Calculated properties

At the ωB97M-V//ωB97X-D3(BJ) level, the dissociation of gaseous AsH2(NiPr2)⁺ into AsH(NiPr2) and H⁺ (remark: not checked against measurements; the ion is at best metastable) shows a dissociation energy at 0 K of 8.86 eV.
At the ωB97M-V//ωB97X-D3(BJ) level, the gas-phase dissociation SbCl3(NMe3)⁺ (in loosely held pieces) → SbCl3 + NMe3⁺ (remark: not checked against measurements) shows a dissociation energy at 0 K of 0.57 eV.